| formula | space group | system | method | remark | result | observed |
|---|---|---|---|---|---|---|
| GeSi3 | R3, no. 146 | substitutional gallium on the germanium site (Ga_Ge) (site 2 of 3), on 1 of 6 sublattice sites | PBE | doubtful: it includes the strain energy of another functional's geometry | substitutional energy 0.44 eV | - |
| LaFeSi | P4/nmm, no. 129 | substitutional zinc on the iron site (Zn_Fe), on 1 of 8 sublattice sites | r2SCAN+rVV10 | - | electronic density of states near the Fermi level (within about 0.4 eV) 0.685 states/eV per atom | - |
| CdZnSSe | R3m, no. 160 | substitutional tellurium on the selenium site (Te_Se), on 1 of 7 sublattice sites | PET-OMAD-S+D3(BJ) (machine-learned potential) | - | substitutional energy 0.55 eV | - |
| Cd2ZnSTe2(010) slab | Imm2, no. 44 | 8.6 Å thick | MACE-MPA-0 (machine-learned potential) | - | surface energy per unit area 0.19 J m-2 | - |
| HfTiO4(100) slab | C2/m, no. 12 | 10.0 Å thick | PBE | - | IP 5.96 eV | - |
| Pb4SnS3Te2(010) slab | I4mm, no. 107 | 6.2 Å thick | r2SCAN+rVV10 | doubtful: it includes the strain energy of another functional's geometry | surface energy per unit area 0.21 J m-2 | - |
| NiAs-type CrSb | P63/mmc | - | LDA | - | spin polarization near EF 22.44 %; max. atomic spin moment ms 2.270 Bohr magnetons | ordered moment = 2.7 μB (hexagonal, for Cr, neutron diffraction) |
| TiTaSi4(110) slab | F222, no. 22 | 4.1 Å thick | PBEsol | doubtful | electronic density of states near the Fermi level (within about 0.2 eV) 0.691 states/eV per atom | - |
| Ti3MoSe4Te3S | Pm | - | PBE+D3(BJ) | - | average distance from Ti to its 6 nearest neighbors 2.630 Å | - |
| CdZn3S4 | - | (11-20) slab, ~8 Å thick, indexed on the ordered crystal's axes, outermost S replaced by O | HSE06@PBE | - | computed energy gap 3.07 eV | - |
| Ga2Al3As4Sb | Cm, no. 8 | neutral arsenic vacancy defect (v_As) (site 1 of 4), 30-atom simulation cell, with respect to the elemental phases | r2SCAN | doubtful: it includes the strain energy of another functional's geometry | E_form 3.91 eV | - |
| GaAlO3(11-20) slab | R3c, no. 161 | 9.8 Å thick | PW91 | doubtful: it includes the strain energy of another functional's geometry | surface energy per unit area 1.68 J m-2 | - |